DFT results

Ba2NiMoO6 in P-3m1 | r2SCAN+U | total magnetic moment per atom 0.00 μB per atom
Zr2RhIn8 in P4/mmm | DFT-r2SCAN | modulus of rigidity 31.7 GPa | elastic modulus (E) 85 GPa
HfNBr in P4/nmm | r2SCAN+rVV10 | E_form -1.77 eV atom⁻¹
YSc2Fe6 in I4_1/amd | DFT-r2SCAN | total magnetic moment per atom 1.18 μB per atom